AgCa [Cmcm] ((111) single crystal, transport along [1-10], fully diffuse surface scattering (p = 0)) was studied in r2SCAN + a Boltzmann size-effect model (remark: not checked against measurements; its bulk resistivity comes from a calculation that missed its lab check), where its film resistivity ρ at t = 5 nm, T = 295 K equals 32.4 micro-ohm cm, its film resistivity ρ at t = 10 nm, T = 295 K equals 23.4 micro-ohm cm and its film resistivity ρ at t = 20 nm, T = 295 K equals 18.4 micro-ohm cm. Within r2SCAN + a Boltzmann size-effect model, CrB-type NiB ((011) single crystal, transport along [100], fully diffuse surface scattering (p = 0)) (remark: not checked against measurements; its bulk resistivity comes from a calculation that missed its lab check) is found to have a film resistivity ρ at t = 5 nm, T = 295 K of 31.0 micro-ohm cm, a film resistivity ρ at t = 10 nm, T = 295 K of 21.4 micro-ohm cm and a film resistivity ρ at t = 20 nm, T = 295 K of 16.2 micro-ohm cm. hexagonal NbB2 ((0001) single crystal, transport along [11-20], fully diffuse surface scattering (p = 0)) was studied in r2SCAN + a Boltzmann size-effect model (remark: not checked against measurements; its bulk resistivity comes from a calculation that missed its lab check), where its film resistivity ρ at t = 5 nm, T = 295 K equals 15.8 micro-ohm cm, its film resistivity ρ at t = 10 nm, T = 295 K equals 12.9 micro-ohm cm and its film resistivity ρ at t = 20 nm, T = 295 K equals 11.3 micro-ohm cm. Ni4YB [P6/mmm] (no grain boundaries, completely diffuse surface scattering, orientation average) was studied in r2SCAN + spin-orbit coupling + a Boltzmann size-effect model (remark: not checked against measurements; its bulk resistivity comes from a calculation that missed its lab check), where its film resistivity ρ at t = 5 nm, T = 295 K equals 43.5 micro-ohm cm, its film resistivity ρ at t = 10 nm, T = 295 K equals 33.2 micro-ohm cm, its film resistivity ρ at t = 20 nm, T = 295 K equals 27.7 micro-ohm cm and its film resistivity ρ at t = 50 nm, T = 295 K equals 24.5 micro-ohm cm. Rh3W [P63/mmc] (no grain boundaries, completely diffuse surface scattering, orientation average) was studied in RPBE + a Boltzmann size-effect model (remark: not checked against measurements; its bulk resistivity comes from a calculation that missed its lab check), where its film resistivity ρ at t = 5 nm, T = 295 K equals 35.3 micro-ohm cm, its film resistivity ρ at t = 10 nm, T = 295 K equals 29.2 micro-ohm cm, its film resistivity ρ at t = 20 nm, T = 295 K equals 26.0 micro-ohm cm and its film resistivity ρ at t = 50 nm, T = 295 K equals 24.1 micro-ohm cm. LiIrIn2 [Fm-3m] (averaged over orientations, single crystal with fully diffuse surfaces) was studied in r2SCAN + a Boltzmann size-effect model (remark: not checked against measurements; its bulk resistivity comes from a calculation that missed its lab check), where its film resistivity ρ at t = 5 nm, T = 295 K equals 18.2 micro-ohm cm, its film resistivity ρ at t = 10 nm, T = 295 K equals 13.7 micro-ohm cm, its film resistivity ρ at t = 20 nm, T = 295 K equals 11.3 micro-ohm cm and its film resistivity ρ at t = 50 nm, T = 295 K equals 9.84 micro-ohm cm. Pd2Si [P-62m] (single-crystalline, (11-20) top surface, in-plane current with I ⟂ [0001], specularity parameter p = 0 at all surfaces) was studied in r2SCAN + a Boltzmann size-effect model (remark: not checked against measurements; its bulk resistivity comes from a calculation that missed its lab check; the phonons aren't converged), where its film resistivity ρ at t = 5 nm, T = 295 K equals 47.0 micro-ohm cm, its film resistivity ρ at t = 10 nm, T = 295 K equals 35.7 micro-ohm cm and its film resistivity ρ at t = 20 nm, T = 295 K equals 29.9 micro-ohm cm. Al6Re [Cmcm] ((111) top surface, current in that plane and perpendicular to [1-10], single crystal with fully diffuse surfaces) was studied in r2SCAN + a Boltzmann size-effect model (remark: not checked against measurements; its bulk resistivity comes from a calculation that missed its lab check), where its film resistivity ρ at t = 5 nm, T = 295 K equals 73.5 micro-ohm cm, its film resistivity ρ at t = 10 nm, T = 295 K equals 59.4 micro-ohm cm and its film resistivity ρ at t = 20 nm, T = 295 K equals 52.1 micro-ohm cm. PbHf2C MAX phase (single-crystalline, (10-11) top surface, in-plane current with I ⟂ [-12-10], specularity parameter p = 0 at all surfaces) was studied in r2SCAN + a Boltzmann size-effect model (remark: not checked against measurements; its bulk resistivity comes from a calculation that missed its lab check), where its film resistivity ρ at t = 5 nm, T = 295 K equals 90.6 micro-ohm cm, its film resistivity ρ at t = 10 nm, T = 295 K equals 71.0 micro-ohm cm and its film resistivity ρ at t = 20 nm, T = 295 K equals 60.6 micro-ohm cm. Cu2Mg [Fd-3m] ((001) single crystal, transport along [110], fully diffuse surface scattering (p = 0)) was studied in r2SCAN + a Boltzmann size-effect model (remark: not checked against measurements; its bulk resistivity comes from a calculation that missed its lab check), where its film resistivity ρ at t = 5 nm, T = 295 K equals 9.94 micro-ohm cm, its film resistivity ρ at t = 10 nm, T = 295 K equals 7.66 micro-ohm cm and its film resistivity ρ at t = 20 nm, T = 295 K equals 6.25 micro-ohm cm. Ni2YGe2 [I4/mmm] (no grain boundaries, completely diffuse surface scattering, orientation average) was studied in r2SCAN + spin-orbit coupling + a Boltzmann size-effect model (remark: not checked against measurements; its bulk resistivity comes from a calculation that missed its lab check), where its film resistivity ρ at t = 5 nm, T = 295 K equals 37.2 micro-ohm cm, its film resistivity ρ at t = 10 nm, T = 295 K equals 30.9 micro-ohm cm, its film resistivity ρ at t = 20 nm, T = 295 K equals 27.6 micro-ohm cm and its film resistivity ρ at t = 50 nm, T = 295 K equals 25.7 micro-ohm cm. Within r2SCAN + a Boltzmann size-effect model, Pt2Mo-type Ni2V (no grain boundaries, completely diffuse surface scattering, orientation average) (remark: not checked against measurements; its bulk resistivity comes from a calculation that missed its lab check) is found to have a film resistivity ρ at t = 5 nm, T = 295 K of 34.2 micro-ohm cm, a film resistivity ρ at t = 10 nm, T = 295 K of 28.0 micro-ohm cm, a film resistivity ρ at t = 20 nm, T = 295 K of 24.8 micro-ohm cm and a film resistivity ρ at t = 50 nm, T = 295 K of 23.0 micro-ohm cm. Within r2SCAN + a Boltzmann size-effect model, MgZn2-type CdCu2 (single-crystalline, (10-11) top surface, in-plane current with I ⟂ [-12-10], specularity parameter p = 0 at all surfaces) (remark: not checked against measurements; its bulk resistivity comes from a calculation that missed its lab check) is found to have a film resistivity ρ at t = 5 nm, T = 295 K of 17.8 micro-ohm cm, a film resistivity ρ at t = 10 nm, T = 295 K of 13.0 micro-ohm cm and a film resistivity ρ at t = 20 nm, T = 295 K of 10.4 micro-ohm cm. Within r2SCAN + spin-orbit coupling + a Boltzmann size-effect model, Pd2LaSi2 [I4/mmm] (no grain boundaries, completely diffuse surface scattering, orientation average) (remark: not checked against measurements; its bulk resistivity comes from a calculation that missed its lab check) is found to have a film resistivity ρ at t = 5 nm, T = 295 K of 34.5 micro-ohm cm, a film resistivity ρ at t = 10 nm, T = 295 K of 27.6 micro-ohm cm, a film resistivity ρ at t = 20 nm, T = 295 K of 24.0 micro-ohm cm and a film resistivity ρ at t = 50 nm, T = 295 K of 21.9 micro-ohm cm. Pd2Ta [Immm] (single-crystalline, (101) top surface, in-plane current with I ⟂ [010], specularity parameter p = 0 at all surfaces) was studied in r2SCAN + a Boltzmann size-effect model (remark: not checked against measurements; its bulk resistivity comes from a calculation that missed its lab check), where its film resistivity ρ at t = 5 nm, T = 295 K equals 48.9 micro-ohm cm, its film resistivity ρ at t = 10 nm, T = 295 K equals 38.7 micro-ohm cm and its film resistivity ρ at t = 20 nm, T = 295 K equals 33.4 micro-ohm cm. Co2YB2 [I4/mmm] (no grain boundaries, completely diffuse surface scattering, orientation average) was studied in r2SCAN + spin-orbit coupling + a Boltzmann size-effect model (remark: not checked against measurements; its bulk resistivity comes from a calculation that missed its lab check), where its film resistivity ρ at t = 5 nm, T = 295 K equals 27.9 micro-ohm cm, its film resistivity ρ at t = 10 nm, T = 295 K equals 20.5 micro-ohm cm, its film resistivity ρ at t = 20 nm, T = 295 K equals 16.6 micro-ohm cm and its film resistivity ρ at t = 50 nm, T = 295 K equals 14.2 micro-ohm cm. CaNiN [P42/mmc] ((001) top surface, current in that plane and perpendicular to [100], single crystal with fully diffuse surfaces) was studied in r2SCAN + a Boltzmann size-effect model (remark: not checked against measurements; its bulk resistivity comes from a calculation that missed its lab check), where its film resistivity ρ at t = 5 nm, T = 295 K equals 3.61 micro-ohm cm, its film resistivity ρ at t = 10 nm, T = 295 K equals 3.18 micro-ohm cm and its film resistivity ρ at t = 20 nm, T = 295 K equals 2.94 micro-ohm cm. Within PBEsol + a Boltzmann size-effect model, YPd [Cmcm] (averaged over orientations, single crystal with fully diffuse surfaces) (remark: not checked against measurements; its bulk resistivity comes from a calculation that missed its lab check) is found to have a film resistivity ρ at t = 5 nm, T = 295 K of 30.9 micro-ohm cm, a film resistivity ρ at t = 10 nm, T = 295 K of 23.6 micro-ohm cm, a film resistivity ρ at t = 20 nm, T = 295 K of 19.7 micro-ohm cm and a film resistivity ρ at t = 50 nm, T = 295 K of 17.5 micro-ohm cm. Al3Ni5 [Cmmm] ((101)-oriented top face, current lying in the (101) plane and normal to [010], single-crystalline, specularity p = 0, a axis shorter than b) was studied in r2SCAN + a Boltzmann size-effect model (remark: not checked against measurements; its bulk resistivity comes from a calculation that missed its lab check), where its film resistivity ρ at t = 5 nm, T = 295 K equals 20.2 micro-ohm cm, its film resistivity ρ at t = 10 nm, T = 295 K equals 15.7 micro-ohm cm and its film resistivity ρ at t = 20 nm, T = 295 K equals 13.2 micro-ohm cm. Au2TiAl [Fm-3m] ((111) top surface, current in that plane and perpendicular to [10-1], single crystal with fully diffuse surfaces) was studied in RPBE + a Boltzmann size-effect model (remark: not checked against measurements; its bulk resistivity comes from a calculation that missed its lab check; the lattice has imaginary phonons at 295 K in one or more functionals), where its film resistivity ρ at t = 5 nm, T = 295 K equals 65.7 micro-ohm cm, its film resistivity ρ at t = 10 nm, T = 295 K equals 58.0 micro-ohm cm and its film resistivity ρ at t = 20 nm, T = 295 K equals 54.6 micro-ohm cm. CdAg2Mg [Fm-3m] (single-crystalline, (111) top surface, in-plane current with I ⟂ [10-1], specularity parameter p = 0 at all surfaces) was studied in r2SCAN + a Boltzmann size-effect model (remark: not checked against measurements; its bulk resistivity comes from a calculation that missed its lab check), where its film resistivity ρ at t = 5 nm, T = 295 K equals 14.3 micro-ohm cm, its film resistivity ρ at t = 10 nm, T = 295 K equals 9.54 micro-ohm cm and its film resistivity ρ at t = 20 nm, T = 295 K equals 6.91 micro-ohm cm. W5Si3 [I4/mcm] ((001) single crystal, transport along [100], fully diffuse surface scattering (p = 0)) was studied in r2SCAN + a Boltzmann size-effect model (remark: not checked against measurements; its bulk resistivity comes from a calculation that missed its lab check), where its film resistivity ρ at t = 5 nm, T = 295 K equals 55.7 micro-ohm cm, its film resistivity ρ at t = 10 nm, T = 295 K equals 50.1 micro-ohm cm and its film resistivity ρ at t = 20 nm, T = 295 K equals 47.4 micro-ohm cm. Within r2SCAN + a Boltzmann size-effect model, D019 YAl3 [P63/mmc] (no grain boundaries, completely diffuse surface scattering, orientation average) (remark: not checked against measurements; its bulk resistivity comes from a calculation that missed its lab check) is found to have a film resistivity ρ at t = 5 nm, T = 295 K of 39.0 micro-ohm cm, a film resistivity ρ at t = 10 nm, T = 295 K of 28.9 micro-ohm cm, a film resistivity ρ at t = 20 nm, T = 295 K of 23.5 micro-ohm cm and a film resistivity ρ at t = 50 nm, T = 295 K of 20.1 micro-ohm cm. hcp Mg [P63/mmc] ((0001) single crystal, transport along [11-20], fully diffuse surface scattering (p = 0)) was studied in r2SCAN + a Boltzmann size-effect model, where its film resistivity ρ at t = 5 nm, T = 295 K equals 9.90 micro-ohm cm, its film resistivity ρ at t = 10 nm, T = 295 K equals 7.59 micro-ohm cm and its film resistivity ρ at t = 20 nm, T = 295 K equals 6.14 micro-ohm cm.